Computed values

compound & space group & case & theory & remark & result \\
\hline
HfO2/SiO2 on Si(110) & - & O atom (bonded to 2 Si at 1.62 to 1.65 Å with an angle of 139°; 3.3 Å from the defect's centre; 0.6 Å into the amorphous SiO2 from the Si/SiO2 interface at the channel's lower face) at a Si dangling bond (backed by three Si, a centre of the Pb family) (charge 0; spin moment 1 μB; 0.9 Å into the Si from the Si/SiO2 interface at the channel's lower face) in a stack & HSE06 ΔSCF & atoms' shifts narrowly missed their lab check; one small model of the interface; the mean of any spin-split line & O 1s binding energy shift with respect to the average peak position within the amorphous SiO$_2$ on top of the channel without the defect -0.80 eV \\
HI* + O* -> OH* + I* step on the Ru(0001) slab & - & - & harmonic transition-state theory on RPBE//rev-vdW-DF2 & - & log10 of the forward rate constant in s⁻¹ at 200 °C, per site at unit coverages 11.6; log10 of the forward rate constant in s⁻¹ at 300 °C, per site at unit coverages 11.7; log10 of the forward rate constant in s⁻¹ at 400 °C, per site at unit coverages 11.8; log₁₀(k_−1/s⁻¹), reverse step, per site with θ = 1 for each reacting adsorbate, T = 300 °C -0.6 \\
InGaZnO4 (R3m) with Ge on 6.25% of the Ga sites (7.7×10²⁰ cm⁻³) & - & crystal with Ga and Zn in separate layers, periodic array of neutral dopants, at the undoped r2SCAN lattice, no spin-orbit coupling & TASK on r2SCAN geometries & not checked against measurements & dopant-induced VB edge shift (host-core reference) -0.034 eV; band-unfolding weight of the VBM state 97 %; fraction of the valence band edge state on germanium 0.0 %; ΔE$_C$ on doping (host-core aligned) -0.120 eV; Bloch character retained by the conduction band edge 99 %; Ge character at the bottom of the conduction band 2.5 % \\
interstitial Ru in amorphous WSi$_2$ & - & optimized from starting points in the largest free-volume pockets, avg. over sites & r2SCAN & a learned potential made the glass & net Bader charge on Ru in the relaxed resting position -0.86 e; V$_{Bader}$(Ru) at the energy minimum 16.8 Å^3; magnetic moment on Ru at its relaxed site 0.0 μ_B; d$_{NN}$ of Ru at its relaxed site 2.37 Å \\
gas-phase dissociative electron attachment e⁻ + n-C5H12 → nBu + CH3⁻ & - & parent molecule: pentane & CCSD(T)//ωB97X-D3(BJ) & not checked against measurements & thermochemical threshold at 0 K 3.71 eV \\
W (110), bare & - & reaction MoCl5 → MoCl4* + Cl* at a full inhibitor layer of trichloro(propyl)silane (bound by Si(nPr)Cl3 → SiC3H7* + 3 Cl*; 1.3 per nm²), in-plane cell area 1.48 nm², pressure of the gas 10 Pa & transition-state theory on optB88-vdW//r2SCAN+rVV10 & not checked against measurements; from a constrained structure, not a true saddle; other bonds change too; the inhibitors move aside, over an unknown barrier; with estimated vibrations & log10 of the reverse rate constant in s⁻¹ at 400 °C 11.1 \\
interstitial Cl in amorphous InGaZnO4 of low density (4.75 g/cm³) & - & at a site where it rests at charge -1 as a chloride ion, with Cl bonded to In at 2.56 Å, In at 2.74 Å, Fermi level at the conduction band minimum, against ½Cl2 & HSE06 & a learned potential made the glass; not checked against measurements; one site in one model & formation energy at charge -1 -1.88 eV \\
*CH$_3$CH(CH$_2$)NCHCNC(CH$_2$)CH$_2$ → *CH$_3$CH(CH)NCHCNC(CH$_2$)CH$_2$ + *H over Ni(111) & - & - & rev-vdW-DF2 & - & transition-state C–H bond length for the bond being broken 1.68 Å; imaginary frequency of the transition state (magnitude, rigid slab) 842 1/cm; q$_{ads}$(TS), net Bader charge -1.24 e; zero-point energy correction to the forward activation energy -0.14 eV \\
cubic MgO & Fm$\bar{3}$m & vacancy–vacancy defect pair (V$_{\mathrm{Mg}}$–V$_{\mathrm{O}}$), in the q = 0 charge state & r2SCAN & - & O Bader charge (mean of 4 atoms, 2.5 Å from defect centre) -1.64 e; Mg Bader charge (mean of 4 atoms, 2.5 Å from defect centre) 1.65 e; Mg Bader charge (mean of 2 atoms, 3.1 Å from defect centre) 1.67 e; net Bader charge of one oxygen atom located 3.3 Å from the centre of the defect -1.64 e; net Bader charge of one magnesium atom located 3.3 Å from the centre of the defect 1.65 e; Mg Bader charge (mean of 4 atoms, 3.7 Å from defect centre) 1.67 e \\
CH$_3$CCH$_2$* + O* → CH$_3$CCH* + OH* step on the (110) surface of Mo & - & - & harmonic transition-state theory on rev-vdW-DF2 & this method missed its lab check on barriers; a lower path, on which other bonds change too, may exist & log10 of the forward rate constant in s⁻¹ at 200 °C, per site at unit coverages 0.9; log10 of the forward rate constant in s⁻¹ at 300 °C, per site at unit coverages 3.1; log10 of the forward rate constant in s⁻¹ at 400 °C, per site at unit coverages 4.7; log₁₀(k_−1/s⁻¹), reverse step, per site with θ = 1 for each reacting adsorbate, T = 300 °C 2.8 \\
scission of surface-bound CHCHC into surface-bound CHC and CH on Rh(111) & - & - & r2SCAN+rVV10//rev-vdW-DF2 & the same calculation in rev-vdW-DF2 missed its lab check; the slab's lower magnetic state isn't used & intrinsic activation energy of the surface step, from the adsorbed reactant 1.19 eV \\
reaction of aqueous VO(OH)$_3$ with C$_2$H$_4$O$_2$ to form VO(C$_2$H$_3$O$_2$)(OH)$_2$(H$_2$O) & - & ligand, in any protonation state: acetate & LC-ωPBE-D3(BJ)/SMD//B3LYP-D4 with no outer waters & not checked against measurements, and ωB97M-V/SMD's mean absolute error on binding constants is 8.1 log units & log10 equilibrium constant (25 °C) -4.7 \\
gaseous SiCl2(OSiH3)⁺ & - & singlet, cation of: dichloro(siloxo)silicon & ωB97X-D3(BJ) & - & q$_{Hirshfeld}$(central Si) 0.71 e; Hirshfeld charge per Cl atom 0.10 e; Hirshfeld charge on the siloxo ligand 0.08 e \\
*CHCHCHCHC → *CCHCHCHC + *H on theta-CuAl$_2$(001) (Al-terminated) & - & - & rev-vdW-DF2 & not checked against measurements & reaction energy at infinite separation of the adsorbed species 0.18 eV \\
near-interface In_Al in an a-Al$_2$O$_3$/a-InGaZnO$_4$ stack & - & interface 1, depth 0.2 Å into a-InGaZnO$_4$, 5 oxygen neighbors & HSE06 & one site in one model; a metastable level; this method missed its lab check & (+2/+1) charge transition level above the VBM of amorphous InGaZnO$_4$ 1.70 eV; depth of the (+2/+1) defect level below the conduction band edge of amorphous InGaZnO$_4$ 0.92 eV; (+2/+1) charge transition level above the VBM of amorphous Al$_2$O$_3$ 1.31 eV; depth of the (+2/+1) defect level below the conduction band edge of amorphous Al$_2$O$_3$ 4.13 eV; (+1/0) charge transition level above the VBM of amorphous InGaZnO$_4$ 0.93 eV; depth of the (+1/0) defect level below the conduction band edge of amorphous InGaZnO$_4$ 1.69 eV \\
gas-phase dissociation SnH2(PMe3) → SnH(PMe3) + H & - & - & B2GP-PLYP-D3(BJ)//ωB97X-D3(BJ) & not checked against measurements & ΔE$_{diss}$(0 K) 2.60 eV \\